- WS2:Nb (N_Nb = 10^20.7 cm⁻³, T_growth = 700 °C, anion share = 0.7): VASP (PBEsol) (remark: in holes, at the solubility limit) log10 of the doping limit per cubic centimeter 20.61
- SnAs2O7 (space group R-3): r2SCAN+rVV10 density 4.19 g/cm^3, E_compound − E_competing phases 28 meV atom⁻¹, crystal binding energy relative to isolated atoms 4.43 eV per atom